Calculated properties

## zincblende BePo
r2SCAN results
net magnetic moment μ: 0.00 μB/atom

## Hf2AlGe3 (113) surface (Amm2), slab: large
r2SCAN results
r²SCAN ΔE_ads(F): -2.175 eV